Simulation summary

- ScOs2 (P63/mmc): r²SCAN formation energy -0.4 eV/atom